1. CuOSc3 (space group P4/mbm, no. 127), (100) facet, top layer Sc, then ScCuO: r2SCAN work function 2.69 eV
2. PdSb2 (space group Pa-3, no. 205), (110) facet, top layer PdSb, then Sb: r2SCAN work function 4.49 eV
3. GeN4SnZn2 (space group I-4, no. 82), (001) facet, top layer Zn (out of ZnSn), then 2 N: r2SCAN work function 4.87 eV
4. Ag3AlBa2Sn4 (space group P-4m2, no. 115), (100) facet, top layer BaAg2Sn2, then BaAgAlSn2: r2SCAN work function 3.68 eV
5. half-Heusler TiPtSn (space group F-43m), (110) surface, ending in TiPtSn over TiPtSn: r2SCAN work function 4.39 eV
6. Heusler Co2TiSn (space group Fm-3m), (111) surface, ending in Co over Sn: r2SCAN work function 3.58 eV
7. NO3Ti4 (space group Pm-3m, no. 221), (100) facet, top layer Ti2O2, then Ti2ON: r2SCAN work function 1.92 eV
8. B2Ru5Ta3 (space group P4/mbm, no. 127), (210) facet, top layer Ru2B2, then Ru: r2SCAN work function 4.63 eV
9. Al4Co5Mn (space group P4/mmm, no. 123), (001) facet, top layer Co, then Al, Co, Al, Co, Al, Co and Al: r2SCAN work function 4.38 eV
10. Ni2P4Sr (space group Fddd, no. 70), (001) facet, top layer 2 P, then Ni: r2SCAN work function 5.35 eV
11. Hf (space group P6/mmm), (0001) surface, ending in Hf over 2 Hf: r2SCAN work function 3.26 eV; vs observed: Hf (P63/mmc): work function = 3.53 eV (thermal work function, thermionic)
12. Si4W3 (space group I4/mmm, no. 139), (101) facet, top layer Si, then W, Si, W, Si and W: r2SCAN work function 4.61 eV
13. CsCl-type CaPd (space group Pm-3m), (100) surface, ending in half a plane of Ca over Pd: r2SCAN work function 2.30 eV
14. As2Ir2Sr (space group I4/mmm, no. 139), (103) facet, top layer Ir, then As: r2SCAN work function 3.91 eV
15. cubic CTi, (110) facet, top layer half a layer of CTi, then CTi: r2SCAN work function 4.18 eV; vs observed: work function = 3.7 eV ((110) face)
16. GaPPd5 (space group P4/mmm, no. 123), (001) facet, top layer PdGa, then 2 Pd: r2SCAN work function 4.44 eV